Calculated properties

According to PBEsol, a (0001)-oriented surface of silver (Ag) (R$\bar{3}$m, #166) (14.6 Å film) has a calculated VBM–CBM gap of 0.00 eV. In experiments on bulk Ag (phase not stated), the band gap is 0 eV (a metal, no gap).
At the PBEsol level, neutral O at an interstitial site in body-centered cubic molybdenum (54-atom cell) shows a DOS within ~0.4 eV of E$_F$ of 0.641 states/eV per atom.
At the PBE level, AsFe$_2$Ga (P2$_1$, #4) (remark: doubtful: it includes the strain energy of another functional's geometry) shows a formation energy per atom of -0.01 eV atom⁻¹.
At the PBE level, InGaNAs (R3m) shows a DOS within ~0.2 eV of E$_F$ of 0.107 states/eV per atom.
According to HSE06@PBE, I$_2$Li$_4$Se$_2$Sr (P4/mmm, #123) has a calculated widest band gap in the vicinity of the Fermi level of 3.106 eV and a calculated highest occupied to lowest unoccupied eigenvalue gap of 3.106 eV.
At the r2SCAN level, BaPbS$_2$ (P2$_1$/c, #14) shows a crystal density of 5.435 g/cm3, a mean nearest-neighbour (NN) spacing of 2.854 Å, a lattice constant a of 6.266 Å, a lattice parameter b of 12.64 Å, a cell parameter along the c axis of 6.306 Å and a conventional unit cell angle β of 91.26 °.
At the r²SCAN+D3(BJ) level, the (101) surface of Bi2O2S (I4/mmm) (3.6 Å film) (remark: doubtful: it includes the strain energy of another functional's geometry) shows a surface energy γ of 0.54 J m-2.
According to PBEsol, a (001)-oriented Co$_3$Fe$_2$ surface (I4/mmm, #139) (14.2 Å film) has a DOS within ~0.2 eV of E$_F$ of 0.704 states/eV per atom, a spin polarization near the Fermi level of -58.39 % and a largest atomic spin magnetic moment of 2.724 μ_B.
At the r²SCAN+rVV10 level, ordered Sn$_{0.5}$Si$_{0.375}$Ge$_{0.125}$O$_2$ (Immm, #71) shows a V/N of 10.0 Å³ per atom.
According to PBE, a Co-for-Pt substitution (next to 2 Ge, 2 Ni, 2 Pt and 4 Si) in GeNiPtSi (Pm, #6) (1 in 8) has a lattice constant a of 5.413 Å, a lattice parameter b of 3.548 Å, a cell parameter along the c axis of 5.984 Å, an avg. dopant–NN distance (10 neighbors) of 2.576 Å and a change in average atomic volume of -1.517 %.
At the PBE level, a (010)-oriented ordered NiGe$_{0.5}$Si$_{0.5}$ surface (Pmc2$_1$, #26) (17.2 Å film) shows a work function φ of 4.33 eV.
According to PBEsol, a (100)-oriented IrSi$_2$Ti surface (Pmn2$_1$, #31) (3.9 Å film) has a work function φ of 4.75 eV.
According to r²SCAN+D3(BJ), a Br-for-S substitution in ordered GaTe$_{0.25}$Se$_{0.5}$S$_{0.25}$ (P3m1, #156) (1 in 4) (remark: doubtful: the moment doesn't fit the electron count, so bands are partly filled on this k-mesh) has a total magnetization of the cell of 0.666 μ_B and a largest atomic spin magnetic moment of 0.039 μ_B.
According to PET-OMat-S (machine-learned potential), AuK$_5$Sb$_2$ (R$\bar{3}$m, #166) has a bulk modulus B of 16 GPa.
At the PBE level, a neutral Cd monovacancy in cubic cadmium telluride (32-atom cell) shows a calculated widest band gap in the vicinity of the Fermi level of 0.717 eV and a calculated highest occupied to lowest unoccupied eigenvalue gap of 0.000 eV. Measurements on undoped CdTe (β, F-43m) find a band gap of 1.44 eV (300 K).
According to PBE+D3(BJ), Ga4Se3Te3 (Cm) has a DOS within ~0.4 eV of E$_F$ of 0.253 states/eV per atom.